Computed values

When hexafluorobutadiene adsorbed on fluorinated monoclinic HfO2(001), with 7.6 bridging F per nm² (molecular adsorption, coverage 0.95 nm⁻²) is calculated with HSE06-D3//r2SCAN+rVV10 (remark: not checked against measurements; one of several forms of this termination; the surface is metastable, as it has a lower form; at best metastable, as a reacted form is lower in r2SCAN+rVV10), the adsorption energy E_ads (negative = exothermic) is -0.53 eV.

When wurtzite ZnO with 8.33% Sr on the cation sublattice (no applied stress, one quasirandom Zn44Sr4O48 supercell, lowest-energy route found for polarity inversion of 48 f.u., path unconstrained) is calculated with r2SCAN+rVV10 (remark: not checked against measurements), the transition-state energy for polarization switching, relative to the initial polar state is 53.7 meV per formula unit.

When an inhibitor layer of acetylacetone (enol) (bound by Hacac → C5H7O2* + H*) on bare C54-TiSi2(001) (1.57 nm² cell, 0.6 molecules per nm²) is calculated with r2SCAN+rVV10 (remark: the slab has a lower form), the A_vdW/A_surface, with A_vdW the area covered by the molecules' van der Waals spheres is 0.23, the maximum opening diameter is 8.7 angstrom and the ⟨z_top⟩ of the adsorbed molecules relative to the surface is 5.0 angstrom.

We ran HSE06 on r2SCAN geometries on an In atom (bonded to 4 O; to 5 O without the defect; 2.46 Å from the defect) at an O vacancy holding one H (charge +1; as H on metal; the missing O was bonded to 2 In and 1 Ga; nearest metals Ga at 1.9 Å, In at 2.1 Å, In at 2.5 Å, Ga at 3.3 Å and In at 3.7 Å) in underdense amorphous InGaZnO4 of density 4.75 g/cm³ (remark: such values missed their lab check, which had only other elements; a learned potential made the glass) and found that its quadrupole coupling constant C_Q of ¹¹⁵In is -205 MHz.

When a substrate-free Hf0.5Zr0.5O2 film 6 cation layers thick, cut parallel to the (100) plane of the antipolar Pbca crystal (indices in the a, b, c = 10.0, 5.2, 5.1 Å setting, Hf/Zr alternating plane by plane, after adsorption of 2 H2O per side per 27 Å² cell) is calculated with LDA on r2SCAN+rVV10 geometries (remark: not checked against measurements; sensitive to the arrangement of H), the absolute electrostatic potential energy difference between the vacuum regions on either side of the slab is 0.00 eV.

When interstitial F (F_i) in 4H-SiC [P63mc, No. 186] (4H phase, in the -1 charge state) is calculated with DFT-PBEsol (remark: from a small supercell, whose images affect the defect strongly), the fluorine–silicon distance for the 3 closest silicon neighbors is 1.88 angstrom, the longitudinal force constant Φ_L(F–Si) for the 3 Si atoms nearest to F is 1.8 eV/Å², the fluorine–carbon distance for the 3 closest carbon neighbors is 2.25 angstrom, the longitudinal force constant Φ_L(F–C) for the 3 C atoms nearest to F is 6.8 eV/Å², the fluorine–carbon separation for the 4th to 6th closest neighbouring carbon atoms is 2.29 angstrom and the radial spring constant between fluorine and the 4th to 6th closest carbon atoms is 7.1 eV/Å².

When an O atom (in C4H12NO3Si; bonded to 2 O) of the adsorbed product of the step O-SiMe2(NMe2)* + O3 → O-SiMe2(NMeCH2-OOOH)* (earlier: SiMe2(NMe2)2 binds at O-H and loses NMe2 as HNMe2) on (101) surface of α-cristobalite SiO2 with a single-silanol density of 4.9 nm⁻² (adsorbate coverage of 0.61 per nm²) is calculated with r2SCAN on r2SCAN+rVV10 geometries (remark: the product may have lower forms), the Bader effective charge of oxygen in the ground state is -0.06 e.

When the fragmentation of gaseous MoBr2(CO)2⁺ to MoBr(CO)2⁺ and a neutral Br atom is calculated with ωB97M-V//ωB97X-D3(BJ) (remark: not checked against measurements; a ground state's spin is unsure), the ΔE_diss(0 K) is 2.83 eV.

We ran harmonic transition-state theory on RPBE//rev-vdW-DF2 on the bond scission of adsorbed CH2CCH that gives CHCCH* and H* on copper (111) and found that its log10 of the rate constant of the forward reaction in s⁻¹ at 200 °C is -1.0, its log10 of the rate constant of the forward reaction in s⁻¹ at 300 °C is 1.4, its log10 of the rate constant of the forward reaction in s⁻¹ at 400 °C is 3.1 and its log10 of the site-normalized backward rate constant in s⁻¹ at unit coverages, 300 °C is 6.8.

When the reaction HCl* → Cl* + H* on Si-terminated tetragonal MoSi2(112) precovered with 8.1 Cl per nm² (supercell area of 1.24 nm²) is calculated with rev-vdW-DF2 (remark: this method missed its lab check on clean surfaces' barriers; the layer has a lower arrangement that the search missed; the surface itself rearranges; counts from the reactant's rearranged layer; the top may be too high, as its layer is in a higher form than the reactant's; may include a further rebuilding of the surface), the TS energy vs. gas-phase reactant is 0.66 eV and the coverage-induced shift of the transition-state energy from its clean-surface value, both relative to the gas phase is 0.72 eV.

When an adlayer of chd on Ru/Si-terminated CsCl-type RuSi(110) (1.7 nm² cell, chd: 1,3-cyclohexadiene) is calculated with optB88-vdW//rev-vdW-DF2 (remark: not checked against measurements; at best metastable in rev-vdW-DF2; a forced packing, past saturation), the average adsorption energy per adsorbate at a coverage of 4.1 nm⁻² (negative if bound) is -0.31 eV.

When Ge–N bond breaking by OH⁻(aq) in the Ge(OH)3-NHGe(OH)3 cluster model of an oxidized Ge nitride surface (1 M etchant, 3 more waters treated explicitly, associative channel) is calculated with r2SCAN-D4/SMD//B3LYP-D4 (remark: this method missed its lab check; the change with temperature is unreliable), the log10 of the Eyring rate constant per bond (s⁻¹) at 80 °C and 1 M etchant is 10.2.